First-principles data

According to r²SCAN with half a core hole, an O atom (neighbours Ga at 1.86 Å (which has 4 O), Ga at 1.92 Å (4 O), Ga at 1.95 Å (3 O); 2.98 Å from the defect) at an O vacancy (charge 0; the missing O was bonded to 2 Ga and 1 Zn; nearest metals Ga at 1.6 Å, Ga at 1.7 Å, Zn at 1.8 Å, Ga at 3.7 Å and Zn at 3.9 Å) in non-crystalline In–Ga–Zn oxide with [In]:[Ga]:[Zn] = 1:3:2 (spectrum broadened by 1 eV, photon energies calibrated using the experimental ZnO peak) (remark: not checked against measurements; a learned potential made the glass) has a peak cross-section of the O K-edge absorption (1st of 3 peaks) of 0.91 Mb, a peak cross-section of the O K-edge absorption (2nd of 3 peaks) of 1.32 Mb and a peak cross-section of the O K-edge absorption (3rd of 3 peaks) of 0.47 Mb.